Calculated properties

short-circuited Ru(0001)/Hf₀.₅Zr₀.₅O₂(111)/Ru(0001) capacitor with a polar Pca2_1 film, 6 cation planes thick, ordered alloy, hcp Ru strained to fit the film, abrupt single-domain model, polarization counted from cubic fluorite, with 1/2 O removed and 1/2 F added for each outermost cation at its top interface; LDA on r2SCAN+rVV10 geometries (remark: not checked against measurements); difference in average electron barrier height of the two interfaces (polarization up minus down): 0.01 eV; excess energy of the P↑ state over the P↓ state: -0.13 J/m^2